When the (100) surface of Sc2MoSi2 (P4/mbm) (10.0 Å film) is calculated with r²SCAN+SOC, the work function is 3.70 eV. We ran DFT (r2SCAN) on Au4InSb3O8 (R-3m) and found that its formation energy is -0.78 eV/atom. When a hafnium substitutional on scandium (site 1 of 3) in Sc3ZrGe2C2 (P3m1) (substitution level 1/12) is calculated with DFT (r2SCAN), the density of states within about 0.4 eV of the Fermi level is 0.247 states/eV per atom. When LaPtInGa2 (100) (P4/nmm) (8.8 Å thin film) is calculated with OFR2, the density of states within about 0.2 eV of the Fermi level is 0.608 states/eV per atom. When Fe2Ni3Cu (110) (P4/mmm) (10.5 Å thin film) is calculated with hybrid DFT (HSE06) (remark: doubtful: it includes the strain energy of another functional's geometry), the surface energy is 1.74 J/m2. When a (10-10) film of MgLaCu2 (about 8 Å thick) is calculated with DFT (LDA), the work function is 3.32 eV. When an iridium substitutional on cobalt (site 5 of 7) in Co7Pd4Ni5 (Pmm2) (7.14% Ir substitution) is calculated with DFT (r2SCAN), the density of states within about 0.4 eV of the Fermi level is 0.996 states/eV per atom, the spin polarisation near the Fermi level is -71.26 %, the net spin moment of the cell is 36.74 μB and the largest spin moment on one atom is 2.139 μB. When a silver substitutional on tin in Ti2Sn (P63/mmc) (substitution level 1/12) is calculated with DFT (r2SCAN), the density of states within about 0.4 eV of the Fermi level is 0.875 states/eV per atom. We ran SevenNet-l3i5 (machine-learned potential) on a tin substitutional on germanium in Ag2GeS3 (Cmc21) (substitution level 1/6) and found that its substitution energy is -0.03 eV. When Mg3Zn2STe4 (Cm) is calculated with DFT (PBEsol), the calculated band gap is 0.72 eV. When V6Mo (11-20) (R-3) (11.1 Å thin film) is calculated with r²SCAN+SOC, the surface energy is 3.09 J/m2. We ran LAK on LiMgH3 (11-20) (R-3) (5.0 Å thin film) and found that its ionization potential is 5.31 eV. We ran optB86b-vdW on the neutral oxygen self-interstitial in hafnium germanate (C2/c) (24 atoms per supercell, pure elements as reference) (remark: doubtful: it includes the strain energy of another functional's geometry) and found that its formation energy is 2.24 eV. When TaNi2Zn (P4/mmm) is calculated with DFT (r2SCAN), the bulk modulus is 192 GPa. We ran OFR2 on Ca2Hf3O8 (100) (C2/m) (15.7 Å thin film) and found that its electron affinity is 0.50 eV. When an iridium substitutional on vanadium in scheelite lutetium orthovanadate (substitution level 1/4) is calculated with BEEF-vdW, the net spin moment of the cell is 1.999 μB and the largest spin moment on one atom is 1.068 μB. We ran DFT (PBEsol) on BaNiSn2 (11-20) (R-3m) (4.3 Å thin film) and found that its surface energy is 0.79 J/m2. When Y3PdAl5 (10-10) (P-62m) (6.0 Å thin film) is calculated with MACE-MPA-0 (machine-learned potential), the surface energy is 1.28 J/m2. We ran hybrid DFT (HSE06) on a (010) surface slab of CN (approximately 11 Å thick, with Ge on the outermost C sites) and found that its calculated band gap is 0.00 eV. We ran revPBE0 on Ag2CdGeTeS3 (P1) (remark: doubtful: it includes the strain energy of another functional's geometry) and found that its energy of mixing from Ag2CdGeTe4 and Ag2CdGeS4 in the I-4 structure is 20.52 meV/atom. We ran hybrid DFT (HSE06) on a cadmium substitutional on gallium (site 1 of 3) in In2Ga5Sb7 (I-4m2) (substitution level 1/10) and found that its calculated gap between filled and empty levels is 0.000 eV. When K4InCl5 (I4/m) is calculated with DFT (r2SCAN), the hole mass (harmonic mean over directions) is 0.876 m_e. We ran rVV10 on Li2SeI6 (R-3) and found that its bulk modulus is 19 GPa. We ran DFT (PBEsol) on the (11-20) surface of K4CdBi2 (R-3m) (9.1 Å film) and found that its ionization potential is 3.10 eV.